Simulation summary

gaseous ZrCl3(NEtMe)⁻, doublet, anion of: trichloro(ethylmethylamido)zirconium by ωB97X-D3(BJ) => Hirshfeld spin population on the NEtMe ligand 0.07